| Formula | Symmetry | Case | Method | Remark | Result |
|---|---|---|---|---|---|
| tetragonal C2 Ta1 W1 | P4/mmm | +1.2% biaxial strain in the (100) plane | r²SCAN | - | cell volume per atom 10.9 Å^3/atom |
| rock-salt titanium nitride | - | - | r²SCAN | without LO-TO splitting | highest optical phonon frequency at Γ 523 cm-1 |
| trigonal Se2 Ta1 Te2 W1 | P3m1 | +3% biaxial strain in the (0001) plane | rev-vdW-DF2 | - | DOS within ~0.2 eV of EF 0.524 states/eV per atom; mean biaxial stress (tension positive) 4.610 GPa |
| Pb2ZrTiO4S2 | I4mm | - | DFT-LDA | - | lowest q = 0 optical phonon frequency ν_opt (minus sign if imaginary) 68.69 cm-1; average electronic part of the relative permittivity 8.213 |
| CuGaSn2O6 | R3 | - | GGA-PBE | - | ρ 6.531 g/cm^3; ⟨dNN⟩ 2.030 angstrom; lattice parameter a 5.391 angstrom; lattice parameter c 14.14 angstrom; average nearest-neighbor distance at the 6-coordinate Ga site 2.072 angstrom |
| orthorhombic As3 B1 Ga2 | Imm2 | -3% biaxial strain in the (010) plane, other dimensions held | DFT-LDA | - | lowest q = 0 optical phonon frequency ν_opt (minus sign if imaginary) 72.24 cm-1 |
| AlBN2 | P-6m2 | - | HSE | - | calculated bandgap energy 3.62 eV |
| hexagonal B4 Fe11 Gd3 | P6/mmm | - | PBE+U | - | magnetic moment per atom 0.17 Bohr magnetons per atom |